revTPSS predicts that Y12Cu5In (space group Immm) has a total magnetic moment per atom of 0.00 μB/atom.